compound, symmetry, functional, remark, excess enthalpy over a mechanical mixture of Fmmm Cs2Pd2CoS4 and Fmmm Cs2Ni2CoS4 [meV atom⁻¹]
Cs2NiPdCoS4, "C2/m, No. 12", LDA+U, doubtful: it includes the strain energy of another functional's geometry, 32.69